Simulation summary

Task: estimate the DFT (r2SCAN) result for La2Fe2Si2N [C2/m].
Answer: field gradient Vzz (La) -2.82 ×10²¹ V/m², field gradient's asymmetry (La) 0.92, quadrupole coupling size (La) 14.0 MHz, highest NQR line (La) 2.73 MHz, field gradient Vzz (Fe) 1.01 ×10²¹ V/m² and field gradient's asymmetry (Fe) 0.98

Task: estimate the DFT (r2SCAN) result for PtZrSr [No. 129].
Answer: absorption of a small sphere in water (400 to 700 nm) 21 μm²/μm³ and absorption of a small sphere in water (700 to 1350 nm) 7.8 μm²/μm³

Task: estimate the hybrid DFT (HSE06) result for IrYLaO₆ [No. 163].
Answer: theoretical least direct gap 1.90 eV

Q: What does r2SCAN+rVV10 give for YbHAt [No. 129]?
A: The formation energy is -1.1 eV per atom.

Q: What does r2SCAN+rVV10 give for C₇H₄OCl₂ [No. 4]?
A: The mean Bader charge (C) is 0.17 e, the mean Bader charge (H) is 0.10 e, the mean Bader charge (O) is -1.18 e and the mean Bader charge (Cl) is -0.21 e.

Q: What does DFT (r2SCAN) give for G-phase Al₁₆Co₇Ti₆?
A: The states at the Fermi level is 0.62 per eV per atom.

Q: What does r2SCAN+U give for GdAg2FeO4 [P-3m1]?
A: The mean Bader charge (Ag) is 0.51 e, the mean Bader charge (Gd) is 2.07 e, the mean Bader charge (Fe) is 1.91 e and the mean Bader charge (O) is -1.25 e.

Q: What does r2SCAN+U give for Cr₄CoZnO₈ [No. 216]?
A: The electron density of states mass is 1.8 m_e, the effective density of conduction states at 300 K is 5.9e+19 per cm³, the distance to the next conduction band of its spin is 0.26 eV, the hole mass is 10 m_e, the hole density of states mass is 8.0 m_e and the effective density of valence states at 300 K is 5.7e+20 per cm³.

Q: What does DFT (r2SCAN) give for Sn₆GaIn [No. 123]?
A: The interband ε2 (0.5 eV) is 163, the interband ε2 (0.75 eV) is 62, the interband ε2 (1 eV) is 44, the interband ε2 (1.25 eV) is 33, the interband ε2 (1.5 eV) is 31 and the interband ε2 (2 eV) is 29.

Q: What does DFT (r2SCAN) give for ScCo5 [F-43m]?
A: The colour CIELAB (L*) is 82, the colour CIELAB (a*) is 3, the colour CIELAB (b*) is 0.00 and the colour CIELAB (C*) is 3.

Task: estimate the DFT (r2SCAN) result for Zn₃Au₂Zr [No. 191].
Answer: theoretical band gap 0.0 eV

Q: What does DFT (r2SCAN) give for InPt₇Pr₁₂ [No. 140]?
A: The mean Bader basin volume (Pr) is 23.0 Å³, the mean Bader basin volume (Pt) is 32.4 Å³ and the mean Bader basin volume (In) is 41.7 Å³.

Task: estimate the DFT (r2SCAN) result for LaAu4Sn6 [I-42m].
Answer: electrons per atom (filled shells, La 5d) 2.0, band centre from the Fermi level (filled shells, La 5d) -2.80 eV, electrons per atom (filled shells, La 4f) 0.2, band centre from the Fermi level (filled shells, La 4f) -2.06 eV, electrons per atom (filled shells, Au 5d) 9.6 and band centre from the Fermi level (filled shells, Au 5d) -5.21 eV

Q: What does DFT (r2SCAN) give for AlCu₂SrSi [No. 44]?
A: The elastic constant (C11) is 153 GPa, the elastic constant (C12) is 24.9 GPa, the elastic constant (C13) is 60.8 GPa, the elastic constant (C22) is 154 GPa, the elastic constant (C23) is 54.6 GPa and the elastic constant (C33) is 128 GPa.

Q: What does DFT (r2SCAN) give for Pt₂Ir [No. 164]?
A: The electrons per atom (filled shells, Ir 5d) is 7.8, the band centre from the Fermi level (filled shells, Ir 5d) is -3.56 eV, the electrons per atom (filled shells, Pt 5d) is 8.9 and the band centre from the Fermi level (filled shells, Pt 5d) is -3.77 eV.

Task: estimate the DFT (r2SCAN) result for HfPd3 [Pm-3m].
Answer: bulk modulus 197 GPa

Q: What does DFT (r2SCAN) give for Zr₅Sb₄ [No. 193]?
A: The formation energy is -0.8 eV per atom.

Task: estimate the DFT (r2SCAN) result for YCrNpO6 [P-31c].
Answer: sizes of spin moments (with spin-orbit coupling, Cr) 2.31 μB, sizes of spin moments (with spin-orbit coupling, Np) 1.08 μB and net spin moment (with spin-orbit coupling) 3.93 μB per formula unit

Task: estimate the hybrid DFT (HSE06) result for BeCa₃ON₂ [No. 123].
Answer: theoretical least direct gap 2.37 eV and theoretical band gap with spin-orbit coupling 2.28 eV

Q: What does hybrid DFT (HSE06) give for NpScLi₂O₆ [No. 146]?
A: The theoretical least direct gap is 2.94 eV, the theoretical band gap with spin-orbit coupling is 2.62 eV and the theoretical least direct gap with spin-orbit coupling is 2.63 eV.

Task: estimate the DFT (r2SCAN) result for V3FeRu4 [R-3m].
Answer: mean interband ε2 from 800 to 2500 nm 49

Q: What does r2SCAN+rVV10 give for Ac₂SI₂ [No. 166]?
A: The states at the Fermi level per eV per atom of its element (Ac 6d) is 0.50, the states at the Fermi level per eV per atom of its element (Ac 5f) is 0.077, the states at the Fermi level per eV per atom of its element (S 3p) is 0.023 and the states at the Fermi level per eV per atom of its element (I 5p) is 0.028.

Task: estimate the r2SCAN+rVV10 result for USc₂Rb₃S₆ [No. 12].
Answer: magnetisation 0.11 T

Task: estimate the r2SCAN+rVV10 result for ScBaSe₂ [No. 166].
Answer: mean Bader basin volume (Ba) 27.2 Å³, mean Bader basin volume (Sc) 11.9 Å³ and mean Bader basin volume (Se) 33.2 Å³